DFT results

Ni2Si [Pnma], (102) surface, outer planes as cut: Si/Ni/Ni/Ni2 at depths of 0.0/0.2/0.7/1.1 Å, axes: 5.0 × 3.7 × 7.0 Å | r²SCAN+rVV10//rev-vdW-DF2 (remark: not checked against measurements) | work function: 4.93 eV [experiment: Ni2Si (Pnma): work function 4.9 eV]
fluorinated (010)-oriented beta-phase Ga2O3, fluorine areal density 11.6×10¹⁴ cm⁻², reaction Ga(HCOO)3* → Ga vacancy + Ga(HCOO)3(g) at a top Ga atom (originally bonded to 3 F and 2 O), 1.37 nm² surface cell | rev-vdW-DF2//r²SCAN+rVV10 (remark: not checked against measurements; a state may be metastable; the surface is metastable, as it has a lower form) | desorption energy of the etch product: 4.55 eV
tantalum [Im-3m, #229], constant hydrostatic P = 4 GPa, tension ∥ [111], other σ_ij relaxed, σ and ε referenced to the state under P alone | r2SCAN meta-GGA (remark: the structure may change to another form before the highest stress; past the first instability in r2SCAN) | transverse strain (perpendicular to the load and to [1-10], at 37.5% tensile strain): -8.9 % | transverse strain (perpendicular to the load and to [1-10], at 40% tensile strain): -9.4 % | transverse strain (perpendicular to the load and to [1-10], at 42.5% tensile strain): -10.1 %
Ga vacancy with added 2 H near the interface of amorphous SiO2 on amorphous InGaZnO4 (model 2), 2.4 angstroms inside the InGaZnO4 (amorphous) from interface 1 | r2SCAN meta-GGA (remark: one site in one model; the defect moves or rebonds away from this site; includes a wider rearrangement of the stack; the same calculation in HSE06 missed its lab check) | transition level above valence band of amorphous InGaZnO4 (+3/+1): 0.23 eV | transition level above valence band of amorphous InGaZnO4 (+1/-1): 0.58 eV
the second transition state in the aqueous cleavage of the Si-O bond of Si(OH)3-OB(OH)2 (a cluster model of borosilicate glass) by HF with H3O⁺, 3 further explicit waters, etchant at 1 mol/L, its parts already together, associative path; at this point: Si-O breaks and 2 H transfers | B3LYP-D4/C-PCM | Si-O distance (bond to the leaving group): 1.886 Å | magnitude of the imaginary frequency: 577 cm-1
Si(111), with one H on each top Si atom, etch step (*Si)3SiH + HF(g) + HF(g) → (*Si)3SiF + HF(g) + H2(g) (HF replacing H, with a second HF as the proton's relay), 1.15 nm² cell | HSE06-D3(BJ)//r²SCAN+rVV10 (remark: not checked against measurements) | co-adsorption energy of both molecules before reaction (negative if bound): -0.46 eV | reaction energy (from the separated reactants to the separated products): -0.84 eV | reaction energy (from the separated reactants to the adsorbed products, before desorption): -1.17 eV | desorption energy of both gaseous products: 0.33 eV
clean GaSb (110), reaction Be (adatom) + Ga (top layer) → Be (top layer) + Ga (adatom) (an adatom's exchange into the top layer), 1.58 nm² surface cell | HSE06-D3(BJ)//r²SCAN+rVV10 (remark: not checked against measurements) | reaction energy: -0.69 eV
RuH2(CO)2⁻ formation through loss of neutral CO in DEA to gaseous RuH2(CO)3 | B2GP-PLYP-D3(BJ)//ωB97X-D3(BJ) (remark: not checked against measurements) | thermochemical threshold energy at 0 K: 0.14 eV
gas-phase reaction Be(NEtMe)2 → Be(NHMe)(NEtMe) + C2H4 | transition-state theory on ωB97M(2)//PBE0-D3(BJ) (remark: not checked against measurements) | log10 of the high-pressure rate constant in s⁻¹ (200 °C): -19.2 | log10 of the high-pressure rate constant in s⁻¹ (300 °C): -13.4 | log10 of the high-pressure rate constant in s⁻¹ (400 °C): -9.3
the gas-phase dissociative ionization e⁻ + TeMeCl → TeMe⁺ + Cl + 2 e⁻ | B2GP-PLYP-D3(BJ)//ωB97X-D3(BJ) (remark: not checked against measurements) | thermochemical threshold energy at 0 K: 10.85 eV
In-Ga-Zn oxide (amorphous, 1:3:6 metal atomic ratio), Zn atom (neighbours O at 1.82, 1.91 and 1.94 Å; nearest metal Zn at 2.87 Å; 2.49 Å from the defect) at interstitial H (charge +1; as a hydroxyl; nearest metals Zn at 2.4 Å, Zn at 2.5 Å, Zn at 2.5 Å, Zn at 2.6 Å and Ga at 2.8 Å) | HSE06 on r²SCAN geometries (remark: such values missed their lab check; a learned potential made the glass) | quadrupole coupling C_Q of ⁶⁷Zn: 55.6 MHz | field-gradient asymmetry η: 0.45
amorphous In-Zn-O with In:Zn = 1:5, Zn atom (neighbours O at 1.97, 2.00 and 2.11 Å; nearest metal Zn at 2.48 Å; 1.69 Å from the defect) at an O vacancy (charge +1; the missing O was bonded to 1 In and 3 Zn; nearest metals Zn at 1.7 Å, Zn at 2.3 Å, Zn at 2.4 Å, In at 2.6 Å and Zn at 3.3 Å) | r2SCAN meta-GGA (remark: a learned potential made the glass; this form is never the stable one in HSE06) | net s spin on the atom (in its PAW sphere): 0.055 electrons | net p spin on the atom (in its PAW sphere): 0.040 electrons | net d spin on the atom (in its PAW sphere): 0.021 electrons
In-Ga-Zn oxide (amorphous, 1:1:2 metal atomic ratio), O atom (neighbours Ga at 1.86 Å (which has 4 O), Zn at 1.93 Å (4 O), Zn at 1.98 Å (4 O), Zn at 2.27 Å (4 O); 2.73 Å from the defect) at an O vacancy (charge 0; the missing O was bonded to 1 Ga and 2 Zn; nearest metals Ga at 1.5 Å, Zn at 1.6 Å, Zn at 1.7 Å, Zn at 3.2 Å and Ga at 3.3 Å) | r²SCAN with a full core hole (remark: such values missed their lab check; a learned potential made the glass) | shift of the onset of the O K-edge absorption (relative to the same atom without the defect): 0.11 eV | shift of the centroid of the O K-edge absorption (relative to the same atom without the defect): -0.08 eV
amorphous InGaZnO4 (cooled at 270 K/ps), 11 O atoms (those within 4 Å of the defect) at interstitial H (charge -1; as H on metal; nearest metals Ga at 1.7 Å, In at 2.3 Å, Ga at 2.5 Å, Ga at 2.6 Å and Zn at 3.1 Å) | r2SCAN meta-GGA (remark: not checked against measurements; a learned potential made the glass; usually not the lowest form at this charge; without the cell's charged background, about 0.2 eV higher per unit of positive charge) | mean initial-state O 1s binding-energy shift (relative to the same atoms without the defect): -0.20 eV
N_O defect in a-In-Ga-O (In/Ga = 3/1), at an O site with original In–O bond lengths of 2.06, 2.07 and 2.10 Å, E_F at the CBM, referenced to ½N2 and ½O2 | HISS (remark: a learned potential made the glass; not checked against measurements, and a related check on crystals missed; a single hole may be bound too weakly; one site in one model) | formation energy (charge 0): 4.67 eV
the bcc Mo(110) / bcc W(110) junction, the lowest in energy of 3 small samples, listed from the bottom up, strained by up to 0.3%, close-packed rows parallel, with about 50% of the atoms exchanged at random between the two interfacial planes | r²SCAN + Landauer transport (remark: this method missed its lab check on sharp joins of pure metals; the mixing is imposed, and needn't be stable) | specific resistance: 0.278 fΩ m² | mean electron reflection probability (incident from the lower Mo): 34.9 % | mean electron reflection probability (incident from the upper W): 6.96 % | Landauer conductance per area: 0.7513 ×10¹⁵ S/m²
thermal ALD of IrSi on Si-terminated IrSi(011) (axes b < a < c) from Ir(acac)(CO)2, then SiHCl3, then H2, doses: 10 Pa for 2 s then 100 Pa for 10 s then 100 Pa for 10 s, with 5 s purges, acac: acetylacetonate | a mean-field microkinetic model on r²SCAN+rVV10//rev-vdW-DF2 (worse than guessing on published processes) (remark: this model missed its lab check; growth from the precursor alone may be false; the precursor already loosens a ligand as it lands; the model has no sink for the precursor's carbon, so any that stays limits growth; saturation is unsure, as dense layers rebuild the surface; no growth of IrSi, with solid SiO2 favoured; that may be false, as this functional puts deposition too far uphill; not yet steady) | net Ir growth per cycle (200 °C): 0.00 atoms/nm² | net Si growth per cycle (200 °C): 0.00 atoms/nm²
the reactant complex of the gas-phase reaction Si(OCH3)3(CH2CH2CH3) + cyclo[OSiH2OSiH2] → Si(OCH3)2(CH2CH2CH3)(OSiH2OSiH2OCH3), singlet; second reactant: a molecular model of a siloxane ring of two Si; surface modeled: silica | ωB97X-D3(BJ) | entropy at 298 K and 1 bar relative to the separated reactants: -173.1 J/(mol K) | total Hirshfeld charge on the first reactant's atoms: 0.18 e
gas-phase dissociative electron attachment e⁻ + Si(OH)2(OEt)2 → Si(OH)2(OEt)⁻ + OEt | PBE0-D3(BJ)//ωB97X-D3(BJ) (remark: not checked against measurements; a structure keeps a stray imaginary mode) | thermochemical threshold energy at 0 K: 3.72 eV
Cl-covered Si(001)-2×1, reaction Ge2H6(g) + Cl* → GeH3* + GeH3Cl(g) (exchange with a surface group; the two bonds swap partners) at a surface Ge atom next to Ge, 2.36 nm² cell | HSE06-D3(BJ)//r²SCAN+rVV10 (remark: not checked against measurements; includes a rearrangement after desorption) | overall barrier (largest rise from any state to a later one, desorption included): 2.12 eV
a-Al2O3 surface, OH coverage 7.2 nm⁻², etch step HF(g) → F (on 1 Al) + H (on 1 O) (HF splitting its H-F bond, starting over Al and O), 1.11 nm² surface cell | r²SCAN+rVV10 (remark: one patch of a glass that a learned potential made; the surface is metastable, as it has a lower form) | zero-point correction to the adsorption energy before reaction: 0.07 eV | zero-point correction to the reaction energy (from the separated reactants to the product): 0.10 eV
reaction cyclo[CH2CH2CH2CH2CH2]* → cyclo[CH2CH2CH2CH2CH]* + H* on Si-terminated hexagonal MoSi2(10-11) | rev-vdW-DF2 (remark: not checked against measurements) | reaction energy (each species adsorbed separately): -0.34 eV
Al(N(CH3)2)2F* on Al-terminated Al3Ti(110) | optB88-vdW//rev-vdW-DF2 (remark: the same calculation in rev-vdW-DF2 missed its lab check on binding energies) | harmonic free energy of adsorption at 10 Pa (200 °C): -1.28 eV | harmonic free energy of adsorption at 10 Pa (300 °C): -0.96 eV | harmonic free energy of adsorption at 10 Pa (400 °C): -0.64 eV
Bi-doped Ge (Fd-3m, 3.4×10²⁰ cm⁻³, 0.781 at.% substitutional Bi), periodic dopants in the neutral charge state, undoped r2SCAN lattice vectors, spin-orbit effects omitted, bottom of the conduction band taken at L | r2SCAN meta-GGA (remark: the same calculation in HSE06 missed its lab check; the band edge that is followed isn't the host's outermost in this method) | computed change in the band gap (undoped host with as many electrons in jellium): -0.003 eV